Computed values

Ti2InC in P63/mmc by RPA@r2SCAN => E_form -0.73 eV atom⁻¹
Rb₂CaCdAs₂ in No. 115 by PBEsol+SOC => average electron effective mass 0.10 m0
GaAl2PSb2 in P3m1, +2.4% biaxial strain in the (0001) plane by r2SCAN meta-GGA (remark: without LO-TO splitting) => maximum zone-center phonon frequency (no LO-TO splitting) 420 cm^-1
Sr₂RuGa in No. 160, -0.75% (0001) biaxial strain by PET-MAD-S 1.6 (machine-learned potential) => strain-induced change in total energy 1.106 meV per atom, ⟨σ∥⟩ (tension positive) -0.771 GPa